rhombohedral Ca2NBr (R-3m)
functional: DFT-r2SCAN
frequency of the strongest IR mode: 303 1/cm
intensity of the strongest IR band: 2035 km/mol
total integrated IR intensity: 2741 km/mol
wavenumber of the highest-lying longitudinal polar phonon: 501 1/cm